DFT results

Task: estimate the PBEsol result for CdLi2GeBr6 (R3, No. 146).
Answer: effective mass of electrons 1.03 m_e

Task: estimate the r2SCAN+rVV10 result for Sn2ZrSiO6 (R3).
Answer: effective mass of electrons 0.98 m_e

Task: estimate the PBEsol result for AlGa6LaN8 (P-42m, No. 111).
Answer: effective mass of electrons 0.19 m_e

Task: estimate the PBEsol result for MgAgKS2 (P2/c, No. 13).
Answer: effective mass of electrons 0.40 m_e

Task: estimate the r2SCAN+D3(BJ) result for VMg2I6 (P-31m, No. 162) (remark: doubtful).
Answer: effective mass of electrons 1.63 m_e

Q: What does MVS give for KAgTe (P63/mmc)?
A: The effective mass of electrons is 0.19 m_e.

Q: What does PBEsol give for barium yttrium tantalate (Ba2YTaO6) (C2/m, No. 12) (remark: doubtful)?
A: The effective mass of electrons is 0.65 m_e.

Q: What does HSEsol give for Sr2YFeO6 (Fm-3m) (remark: not the ground state)?
A: The effective mass of electrons is 0.93 m_e.